(100) face of bare copper, ordered monolayer of the alcohol C8H18O (R-OH → RO* + ½ H2, R = octyl), 5.26 molecules/nm², 2 per cell | r2SCAN+rVV10 on rev-vdW-DF2 geometries (remark: this kind of calculation missed its lab check; such changes were mostly too negative) | change in work function on coating: -1.31 eV
(111) face of bare aluminum, ordered monolayer of the amine C6H7N (R-NH2 → RNH2*, R = phenyl), 4.15 molecules/nm², 2 per cell | rev-vdW-DF2 (remark: this kind of calculation missed its lab check; such changes were mostly too negative; a thicker slab binds a little more weakly; not every molecule is bonded to the surface) | change in work function on coating: -1.41 eV